Calculated properties

Crystal; Symmetry; System; Functional; Remark; Result
trigonal CaInAlGe₂; P3m1; -; DFT (PBEsol); -; formation energy -0.32 eV/atom
triclinic Na₂BeGeSe₃S; P1; -; r2SCAN meta-GGA; -; "ε∞ (isotropic average) 5.048; directionally averaged long-wavelength refractive index 2.247"
monoclinic ZrSeS; P2/m; -; r2SCAN+D3(BJ); -; calculated direct gap Eg,dir 0.976 eV
rhombohedral LaPtNiSn; R3m; -; SCAN+rVV10; -; "electronic DOS in a window of about ±0.2 eV centered on the Fermi energy 0.516 states/eV per atom; ⟨vF⟩ 5.413 10⁵ m/s"
trigonal K₄SeSO₆; P3m1; (0001)-plane biaxial strain: -3%; r2SCAN meta-GGA; -; calculated band gap Eg 4.85 eV
monoclinic CoC₂N₂S₂; C2/m; at p = 1.5 GPa; r2SCAN+rVV10; without LO-TO splitting; highest optical phonon frequency at Γ 2179 cm⁻¹
C2F6S; P21/m; at 1 GPa; r2SCAN+D3(BJ); -; calculated direct gap Eg,dir 5.404 eV
CaIn2P2; R-3m; -; r2SCAN+rVV10; -; calculated band gap Eg 0.78 eV
LaAuSi; Pmma; -; DFT-LDA; doubtful: it includes the strain energy of another functional's geometry; formation energy -0.76 eV/atom
K2PtCl4; P4/mmm; -; r2SCAN meta-GGA; -; bulk modulus B0 16 GPa
orthorhombic HfZr₂Co₃Zn₃In₃; Imm2; +1.5% (001) biaxial strain, out-of-plane dimension fixed; HSEsol; -; "strain energy per atom 6.579 meV/atom; average of the two in-plane principal stresses (tension taken as positive) 4.341 GPa"
In2TaAsO8; Cmmm; -; r2SCAN+D3(BJ); -; formation energy -2.02 eV/atom
KSbSe2; R-3m; -; r2SCAN meta-GGA; -; lowest optical phonon frequency at Γ (imaginary shown as negative) 45.09 cm⁻¹
CoPtSi4; P4/mmm; at 9 GPa; BEEF-vdW; -; electronic DOS in a window of about ±0.2 eV centered on the Fermi energy 0.208 states/eV per atom
cubic HfZrMn₄; F4̄3m; -; HSE06 hybrid DFT; doubtful; lowest optical phonon frequency at Γ (imaginary shown as negative) 98.81 cm⁻¹
monoclinic LuFCl₂; C2/c; -; PET-OMat-S (machine-learned potential); -; volume 19.7 Å3/atom